Calculated properties

crystal  symmetry  case  method  remark  result
asymmetric Σ3 (110)/(114) [1-10] tilt boundary in diamond-cubic germanium  -  -  r2SCAN  not checked against measurements; may depend on the cell's size  excess energy of the grain boundary per unit area 0.405 J m⁻²; V_exc/A 0.07 Å
gaseous SiI  -  name: iodosilylidyne radical  B2GP-PLYP-D3(BJ)//ωB97X-D3(BJ)  not checked against measurements  ionization energy without geometry relaxation 7.20 eV; EA (vertical) 1.23 eV; adiabatic electron affinity (AEA) 1.44 eV; anion VDE 1.52 eV
the reaction 13 NiSi(s) + Ni(CH2CHCH2)2(g) → 7 Ni2Si(s) + 6 SiC(s) + 5 H2(g)  -  -  r2SCAN+rVV10//rev-vdW-DF2  this method missed its lab check, putting depositions too far uphill  ΔE_elec of reaction -3.60 eV; ΔG_rxn (200 °C, each gas at 1 bar) -6.38 eV; ΔG_rxn (300 °C, each gas at 1 bar) -6.77 eV; ΔG_rxn (400 °C, each gas at 1 bar) -7.15 eV
interstitial carbon at the asymmetric Σ27 grain boundary (1 -4 1)/(-11 -4 5) in body-centred cubic tungsten (35.4° misorientation)  -  ML-potential energy ranking 1 of 77 (1 = lowest energy), solute loading 0.78 atoms per nm²  r2SCAN + Landauer transport  this method missed its lab check on pure metals' clean boundaries; the solute changed the boundary's structure  excess specific resistance relative to the clean boundary 0.087 fΩ m²; resistance–area product (RA) 1.54 fΩ m²; average probability that an electron coming from the (1 -4 1) grain is reflected 57.4 %; average probability that an electron coming from the (-11 -4 5) grain is reflected 56.3 %; Landauer conductance divided by cross-sectional area 0.3694 ×10¹⁵ S/m²
gas-phase dissociative electron attachment e⁻ + InCl2(OMe) → InCl(OMe) + Cl⁻  -  -  B2GP-PLYP-D3(BJ)//ωB97X-D3(BJ)  not checked against measurements  reaction threshold energy from thermochemistry at 0 K 0.13 eV
ionizing electron–ReO2(OH) collision in the gas phase that yields the ReO2 cation, a neutral OH fragment and 2 free electrons  -  -  B2GP-PLYP-D3(BJ)//ωB97X-D3(BJ)  not checked against measurements; a ground state's spin is unsure  reaction threshold energy from thermochemistry at 0 K 14.31 eV
gas-phase protolysis Pt(MeCp)(CH3)3 + HN(CH3)2 → Pt(N(CH3)2)(MeCp)(CH3)2 + CH4  -  -  transition-state theory with Eckart tunneling on PBE0-D3(BJ)//ωB97X-D3(BJ)  the same calculation in ωB97M-V missed its lab check on rates  base-10 logarithm of the limiting high-pressure rate constant k∞ in cm³ molecule⁻¹ s⁻¹ at 100 °C -38.3; base-10 logarithm of the limiting high-pressure rate constant k∞ in cm³ molecule⁻¹ s⁻¹ at 200 °C -33.6; base-10 logarithm of the limiting high-pressure rate constant k∞ in cm³ molecule⁻¹ s⁻¹ at 300 °C -30.4; base-10 logarithm of the limiting high-pressure rate constant k∞ in cm³ molecule⁻¹ s⁻¹ at 400 °C -28.1
gas-phase ion-pair formation e⁻ + Ti(NH2)(NMe2) → Ti(NH2)⁺ + NMe2⁻ + e⁻  -  -  ωB97M-V//ωB97X-D3(BJ)  not checked against measurements; unsure, as CCSD(T) disagrees; a structure keeps a stray imaginary mode  reaction threshold energy from thermochemistry at 0 K 9.16 eV
CCH2OH + O → CCHOH + OH reaction with all species adsorbed on Ru(0001)  -  -  harmonic transition-state theory on r2SCAN+rVV10//rev-vdW-DF2  the same calculation in rev-vdW-DF2 missed its lab check on barriers  log10(kf/s⁻¹) at 200 °C, per site at unit coverages -1.9; log10(kf/s⁻¹) at 300 °C, per site at unit coverages 0.7; log10(kf/s⁻¹) at 400 °C, per site at unit coverages 2.6; common logarithm of the rate constant of the back reaction in s⁻¹ per site, at 300 °C and unit coverages 3.0
the reaction CuCl* → Cu* + Cl* on Al-terminated θ-CuAl2(001) precovered with 6.8 CH3 per nm²  -  1.46 nm² cell  harmonic transition-state theory on RPBE//rev-vdW-DF2  the surface itself rearranges; the layer rearranges into a higher form than its reference, and a lower one may exist; an adsorbed state may be short-lived; the saddle has no imaginary mode on a rigid slab  log10 k_fwd (s⁻¹) at 200 °C 5.0; log10 k_fwd (s⁻¹) at 300 °C 6.2; log10 k_fwd (s⁻¹) at 400 °C 7.1
aqueous conversion of [ZrF(OH)2(H2O)4]⁺ (pentagonal bipyramidal, singlet) to [ZrF(OH)2(H2O)5]⁺ (dodecahedral, singlet)  -  atom balance closed with H2O(liq)  LC-ωPBE-D3(BJ)/SMD//B3LYP-D4 with no outer waters  not checked against measurements  change in standard Gibbs free energy at 25 °C 27.3 kJ mol⁻¹
NiSi  Pnma  Ni on Si's site  r2SCAN + defect scattering theory  not checked against measurements  direction-averaged residual resistivity per atomic percent in the dilute limit 10.5 μΩ cm per at.%; a-axis residual resistivity per atomic percent in the dilute limit 7.71 μΩ cm per at.%; residual resistivity increase per at.% of defects along [010], dilute limit 10.7 μΩ cm per at.%; Δρ0,c per at.% in the dilute limit 13.2 μΩ cm per at.%
Al2O3/4H-SiC(0001)  -  Al atom (bonded to 3 O at 1.80 to 1.88 Å and 1 C at 1.99 Å; 3.1 Å from the defect's centre; 0.9 Å into the amorphous Al2O3 from the interface at the C face (000-1) of 4H-SiC) at a C dangling bond (backed by three Si) (charge 0; spin moment 1 μB; 1.1 Å into the 4H-SiC from the interface at the C face (000-1) of 4H-SiC) in a stack  PBEsol ΔSCF on HSE06 geometries  atoms' shifts narrowly missed their lab check; one small model of the interface; the mean of any spin-split line; the frozen core made Al's shifts 12% off in test molecules  ΔBE (Al 2p, same atom, with defect minus without) -0.09 eV
gas-phase dissociation AsH2(OtBu)⁺ → AsH2 + OtBu⁺ (rearranged)  -  -  ωB97M-V//ωB97X-D3(BJ)  not checked against measurements; the ion is at best metastable  dissociation energy D_0 -0.12 eV
perovskite SrTiO3 with 1 La for Sr and 1 N for O in 8 formula units  -  lowest arrangement found, stress-free, space group P1, pseudocubic axes a ≤ b ≤ c  PBEsol  the same calculation in r2SCAN+rVV10 missed its lab check; functionals disagree on whether it's polar; the cell is polar, so this may be a frozen ferroelectric's response; omits the quantum motion that keeps real SrTiO3 non-polar  soft phonon frequency for polarization along a 49 1/cm; frequency of the b-polarised soft phonon 102 1/cm; soft-mode frequency ωs in the c direction 49 1/cm; soft-mode fraction of the ionic dielectric tensor component ε_ion,aa 0.14; relative weight of the soft mode in the phonon part of the permittivity (E ∥ b) 0.11; proportion of the ionic dielectric response along c arising from the soft phonon 0.20
initially bare AlN(10-10), after adsorbing 6.5 HCl per nm²  -  0.93 nm² cell  r2SCAN+rVV10  -  Ev of the slab's upper half relative to E_vac -7.04 eV; LUMO energy of the top half of the slab with respect to the vacuum level -2.88 eV
a-InGaZnO (In:Ga:Zn = 2:3:1)  -  Zn atom (neighbours O at 1.96, 1.98, 2.11 and 2.15 Å; nearest metal Ga at 3.11 Å; 2.25 Å from the defect) at an O vacancy (charge +1; the missing O was bonded to 1 In, 1 Ga and 1 Zn; nearest metals In at 1.9 Å, Zn at 2.3 Å, Ga at 2.6 Å, In at 3.0 Å and In at 3.2 Å)  LAK on r2SCAN geometries  a learned potential made the glass; this form is never the stable one in HSE06  s-channel spin population in the atom's projector augmented-wave sphere 0.001 electrons; p component of the local spin magnetization in the PAW sphere 0.001 electrons; nd↑ − nd↓ in the atom's PAW sphere 0.005 electrons
uncharged aqueous species [WO2(C6H4NO2)(OH)(H2O)]  -  distorted octahedral, singlet, ligand bound by 1 carboxyl O and 1 ring N; ligand, in any protonation state: picolinate  B3LYP-D4/C-PCM with no outer waters  -  length of the bond between W and the carboxyl O of the ligand 2.045 Å; tungsten–ring nitrogen bond length 2.323 Å; shortest bond length from W to oxo 1.729 Å; longest bond length from W to oxo 1.741 Å; W–OH distance 1.911 Å; W–O(H2O) bond length 2.364 Å
a-Si3N4 with an areal density of 4.3 per nm² for NH2 and 4.3 per nm² for NH  -  reaction N-H* + Ru(cymene)(chd) → N-Ru(cymene)(chd·H)* (Ru(cymene)(chd) = (1,3-cyclohexadiene)(p-cymene)ruthenium) at a full inhibitor layer of acetic acid (bound by AcOH + NH2* → C2H3O2* + NH3; 4.3 per nm²), supercell area of 1.16 nm²  rev-vdW-DF2//r2SCAN+rVV10  not checked against measurements; a spectator ligand has slipped on or left its metal; its edge-sharing tetrahedra may be unusually reactive; one patch of a glass that a learned potential made; the slab has a lower form  apparent barrier (transition state vs. separated reactants) 2.20 eV; activation barrier from the adsorbed state 3.05 eV; ETS(inhibited) − ETS(uninhibited), each at its best site 1.51 eV; E(adsorbed products) − E(separated reactants) 1.30 eV
sulfur impurity at the CSL Σ5 (310)[001] symmetric tilt boundary in fcc copper  -  solute at its minimum-energy site, area per solute 0.81 nm²  r2SCAN  -  distance from the S solute to the nearest Cu atom 2.25 Å; Bader charge on the S solute atom -0.79 e; Voronoi polyhedral volume of the S solute atom 12.4 Å3
SiI4* dissociation to SiI3* + I* on Si-terminated RhSi(011), a MnP-type structure indexed with b < a < c  -  -  r2SCAN+rVV10//rev-vdW-DF2  the same calculation in rev-vdW-DF2 missed its lab check; it probably has a faster way to split; a reactant or product has no intact minimum  transition-state energy relative to the gas-phase reactant -0.92 eV
Ir interstitial in a-HfSiO4  -  charge state 0, averaged over the lowest-energy site in each cell  r2SCAN+rVV10 on r2SCAN geometries  not checked against measurements; a learned potential made the glass  insertion energy relative to bulk Ir 3.58 eV; solution energy relative to a free Ir atom -3.99 eV
zinc-blende aluminum arsenide  F-43m  phosphorus atom occupying an aluminum lattice site (P_Al), charge +2, defect conc. 1E20 cm-3, w/o free-carrier scattering  r2SCAN + T-matrix and Boltzmann transport  this method missed its lab check on dopants that give free carriers; the defect's scattering is probably a little low  mean phonon-defect scattering rate at 0.5 THz (force-constant perturbation only) 0.0031 ns⁻¹; mean phonon-defect scattering rate at 1 THz (force-constant perturbation only) 0.078 ns⁻¹; mean phonon-defect scattering rate at 1.5 THz (force-constant perturbation only) 0.54 ns⁻¹; mean phonon-defect scattering rate at 2 THz (force-constant perturbation only) 3.8 ns⁻¹; mean phonon-defect scattering rate at 3 THz (force-constant perturbation only) 44 ns⁻¹; mean phonon-defect scattering rate at 4 THz (force-constant perturbation only) 27 ns⁻¹
H⁻ production by DEA to gas-phase SnH3Br with SnH2Br as the neutral fragment  -  -  r2SCAN-D4//ωB97X-D3(BJ)  not checked against measurements  reaction threshold energy from thermochemistry at 0 K 2.31 eV